AlSb (F-43m), (110) surface, 4.4 Å film | PBEsol (remark: doubtful: it includes the strain energy of another functional's geometry) | surface energy 0.54 J/m²
Mn2IrAu (P4/mmm), (110) surface, 7.9 Å film | PBEsol (remark: not the ground state) | surface energy 2.09 J/m²
LuZrSb (I4/mmm), (100) surface, 6.4 Å film | PET-OMat-S (machine-learned potential) | surface energy 1.17 J/m²
NiCuAl (Cm), (010) surface, 6.8 Å film | EAM (force field) | surface energy 1.58 J/m²